Simulation summary

polar orthorhombic (Pca21) Hf0.5Zr0.5O2 with La on 3.12% of the cation sites, Y on 3.12% of the cation sites and compensating vacancies on 1.56% of the O sites (stress-free, one quasi-random Hf15Zr15LaYO63 cell, lowest unconstrained path found for polarization reversal in 32 formula units) was studied in r²SCAN+rVV10, where its transition-state cell volume normalised by the number of cation sites equals 33.96 Å³ and its computed bandgap energy (at the transition state) equals 4.38 eV.
Within ωB97M-V//r²SCAN+rVV10, bis(ethylcyclopentadienyl)ruthenium adsorbed on a full inhibitor layer of (dimethylamino)trimethylsilane (bound by SiMe3(NMe2) + H* → SiC3H9* + C2H7N; 2.5 per nm²) on amorphous HfO₂ with 6.7 OH/nm² (1.19 nm² surface unit cell) (remark: not checked against measurements; one patch of a glass that a learned potential made) is found to have a molecular adsorption energy, E(surface + molecule) − E(surface) − E(molecule) of -1.04 eV.